Calculations on a S<sub>O</sub>-Zr<sub>Si</sub> pair in low quartz (silicon(IV) oxide) (net spin 0 μB at charge +2 and 1 μB at charge +1, in a metastable form at charge +2) with r2SCAN (remark: it has rearranged away from the named sites; one vibration describes it poorly; from an extrapolated curve; such values missed their lab check) yield a Huang–Rhys factor on the q = +2 potential energy surface, starting from the q = +1 structure of 38.
Calculations on a C<sub>O</sub>-V<sub>O</sub> pair in monoclinic hafnium(IV) oxide (on the O site with 4 Hf neighbours at a mean 2.20 Å and the O site with 3 Hf neighbours at a mean 2.08 Å, net spin 0 μB at charge +2 and 1 μB at charge +1, in a metastable form at charge +1) with r2SCAN (remark: it has rearranged away from the named sites; one charge is never the lowest (negative U); one vibration describes it poorly; such values missed their lab check) yield a Huang–Rhys factor on the q = +2 potential energy surface, starting from the q = +1 structure of 58, an effective harmonic phonon energy of the q = +2 potential energy curve in the +2/+1 configuration coordinate diagram of 19 meV and an effective harmonic phonon energy of the q = +1 potential energy curve in the +2/+1 configuration coordinate diagram of 25 meV.